Calculated properties

At the ωB97X-D3(BJ) level, gaseous SiHClI (name: chloroiodosilyl radical) shows an E_ZPE of 0.289 eV.
At the r2SCAN+rVV10 level, the band of the antisymmetric C-H stretch of CH3 bonded to C (6 modes per cell) at the reacting site after the step O-H* + Hf(NEtMe)4 → O-Hf(NEtMe)3* + HNEtMe on α-cristobalite SiO₂(101) surface with 4.9 single silanol groups per nm² (1.6 nm² per periodic cell) (remark: such values missed their lab check in r2SCAN+rVV10; the product may have lower forms) shows a harmonic freq. (intensity-weighted avg.) of 3092 cm⁻¹, an anharmonic vibrational frequency in the Morse approximation of 2964 cm⁻¹ and a harmonic frequency of the deuterated isotopologue (D replacing H) of 2290 cm⁻¹.